First-principles data

| Formula | Case | Theory | Remark | Result |
|---|---|---|---|---|
| 1T-SnS2 (monolayer, free-standing), defect: Li adatom | - | r²SCAN+rVV10 with spin–orbit coupling | a shallow level, mostly set by the cell's size; depends on the cell's size; such values missed their lab check | charge-state transition level (0/+) referenced to the VBM 1.55 eV; charge-state transition level (0/+) under the CBM 0.40 eV; ε(+1/0) vs. vacuum -5.56 eV |
| free pair of neutral bismuth atoms | lowest state found, V(r)/(Z_1Z_2e²/4πε_0r) | scalar-relativistic r²SCAN | not checked against measurements | screening function χ at an internuclear separation of 0.45 Å 0.0398; screening function χ at an internuclear separation of 0.5 Å 0.0312; screening function χ at an internuclear separation of 0.6 Å 0.0203; screening function χ at an internuclear separation of 0.7 Å 0.0138; screening function χ at an internuclear separation of 0.8 Å 0.00954; screening function χ at an internuclear separation of 0.9 Å 0.00671 |
| freestanding Hf0.5Zr0.5O2 membrane with (011) faces and 8 cation layers, derived from the monoclinic P21/c polymorph | Hf and Zr planes interleaved one by one, -3% applied biaxial strain, both faces bare | LDA on r²SCAN+rVV10 geometries | not checked against measurements | E_surf (mean of both faces, relative to the equally strained crystal) 1.81 J m⁻²; energy relative to the unstrained bulk monoclinic (P21/c) phase 529.9 meV per cation; E_bulk(parent crystal, same strain) − E_bulk(monoclinic P21/c, unstrained) 30.2 meV per cation; size of the vacuum-level shift from one face to the other 0.08 eV |
| trigonal yttrium oxyfluoride | Mo substitutional on Y (Mo_{Y}) | r²SCAN | the spin is unsure | N_unpaired (q = +3) 0.0; N_unpaired (q = +2) 1; N_unpaired (q = +1) 2; N_unpaired (q = 0) 3; N_unpaired (q = -1) 4; N_unpaired (q = -2) 3 |
| formation of PH3 and Ga(OH)3(H2O) from H2O and Ga(OH)2(PH2)(H2O) in aqueous solution | 1 mol dm⁻³ in pure water, undissociated forms, no explicit solvent | DLPNO-CCSD(T)/CBS//B3LYP-D4 plus ωB97M-V/SMD solvation | checked against only a few measurements | reaction free energy at 25 °C -17.9 kJ/mol |
| cyclo[CCHCHCHCHCH] adsorbed on Si-terminated C49-TiSi2(021) (axes a < c < b) | - | rev-vdW-DF2 | - | net Bader charge of the adsorbate -0.71 e; work-function difference between the surface with and without the adsorbate, one adsorbate per 1.36 nm² -0.54 eV; upper end of the adsorbate's harmonic vibrational spectrum 3097 1/cm |
| HfO2 in the tetragonal P42/nmc structure with Sr replacing 9.38% of the cations, charge-balanced by vacancies on 4.69% of the O sites | fully relaxed, single Hf29Sr3O61 SQS | r²SCAN+rVV10 | this method missed its lab check; the tetragonal cell is distorted, and is tetragonal only on average | average clamped static dielectric constant 26.4; smallest principal component of the clamped static dielectric tensor 22.9; intermediate principal static κ at fixed strain 26.2; highest principal static k value at fixed strain 30.1 |
| N in place of one Si atom 0.7 Å below the Si/Ti-terminated TiSi(210) surface | axes b < c < a, N relaxes off the site | rev-vdW-DF2 | this method missed its lab check on pure metals | ΔE_sub (N from NH3(g) − 3/2 H2(g), Si to Si(s)) 1.09 eV; energy of segregation from the corresponding site 5.0 Å deep to this site (negative if favorable) -0.11 eV |